First-principles data

| Compound | System | Method | Remark | Quadrupole coupling C_Q of ¹⁷O [MHz] |
|---|---|---|---|---|
| amorphous InGaZnO4 | O atom (bonded to 1 In, 1 Ga and 2 Zn; to 2 In and 2 Zn without the defect; 1.78 Å from the defect) at an O vacancy holding one H (charge -1; as H on metal; the missing O was bonded to 2 In and 1 Zn; nearest metals In at 2.0 Å, In at 2.1 Å, Zn at 2.4 Å, Ga at 2.8 Å and Ga at 2.9 Å) | HSE06 on r2SCAN geometries | such values missed their lab check; a learned potential made the glass; metals trap two of the electrons, and in HSE06 such forms are almost never as stable as charge +1 | 2.27 |